DFT results

With anisotropic Eliashberg theory in PBEsol, we obtain for orthorhombic CoSi2P3 (Imm2) a Tc obtained by solving the anisotropic Eliashberg equations of 1.2 K.